Simulation summary

Compound & Symmetry & Method & Result \\
\hline
C$_{7}$H$_{5}$N$_{5}$O$_{3}$ & No. 62 & r2SCAN+rVV10 & c-axis electron effective mass 0.81 mₑ; conduction-band effective mass along b 3.3 mₑ; effective electron mass in the a direction 4.5 mₑ \\
KNaPaCl$_{6}$ & No. 163 & r2SCAN+rVV10 & band center ε_3p − E$_{VBM}$ of occupied Cl states -4.02 eV \\